First-principles data

r2SCAN+U gives Ni9O10 (space group P-1) (at 300 K) a lattice thermal conductivity κ_L of an individual 100 nm crystallite along the a axis of 7.9 W/(m K), a lattice thermal conductivity along the b axis within a single 100 nm grain of 8.0 W/(m K) and a grain-interior phonon thermal conductivity parallel to c at 100 nm grain size of 6.6 W/(m K).
r2SCAN+U predicts that Co(SO4)F (space group P-1) (at 300 K) has a lattice thermal conductivity κ_L of an individual 100 nm crystallite along the a axis of 2.6 W/(m K), a lattice thermal conductivity along the b axis within a single 100 nm grain of 2.7 W/(m K) and a grain-interior phonon thermal conductivity parallel to c at 100 nm grain size of 3.2 W/(m K).
r2SCAN gives SrZnAs2O7 (space group P2_1/c) (at 600 K) a lattice thermal conductivity κ_L of an individual 100 nm crystallite along the a axis of 1.3 W/(m K), a lattice thermal conductivity along the b axis within a single 100 nm grain of 1.3 W/(m K) and a grain-interior phonon thermal conductivity parallel to c at 100 nm grain size of 1.2 W/(m K).
r2SCAN+rVV10 gives Al3Te3I (space group Pnma) (at 300 K) a lattice thermal conductivity κ_L of an individual 100 nm crystallite along the a axis of 0.45 W/(m K), a lattice thermal conductivity along the b axis within a single 100 nm grain of 4.7 W/(m K) and a grain-interior phonon thermal conductivity parallel to c at 100 nm grain size of 0.32 W/(m K).
r2SCAN predicts that Ba5Au2O8 (space group I4/mmm) (at 300 K) has a lattice thermal conductivity κ_L of an individual 100 nm crystallite along the a axis of 1.8 W/(m K), a lattice thermal conductivity along the b axis within a single 100 nm grain of 1.8 W/(m K) and a grain-interior phonon thermal conductivity parallel to c at 100 nm grain size of 2.2 W/(m K).
r2SCAN+U gives CoTiF6 (space group R-3) (at 300 K) a lattice thermal conductivity κ_L of an individual 100 nm crystallite along the a axis of 3.3 W/(m K), a lattice thermal conductivity along the b axis within a single 100 nm grain of 3.3 W/(m K) and a grain-interior phonon thermal conductivity parallel to c at 100 nm grain size of 4.2 W/(m K).
r2SCAN+U predicts that Mg3ZnV8O16 (space group C2) (at 300 K) has a lattice thermal conductivity κ_L of an individual 100 nm crystallite along the a axis of 9.6 W/(m K), a lattice thermal conductivity along the b axis within a single 100 nm grain of 9.8 W/(m K) and a grain-interior phonon thermal conductivity parallel to c at 100 nm grain size of 9.4 W/(m K).
r2SCAN predicts that HfZrSi2O8 (space group I-4m2) (at 300 K) has a lattice thermal conductivity κ_L of an individual 100 nm crystallite along the a axis of 9.3 W/(m K), a lattice thermal conductivity along the b axis within a single 100 nm grain of 9.3 W/(m K) and a grain-interior phonon thermal conductivity parallel to c at 100 nm grain size of 10 W/(m K).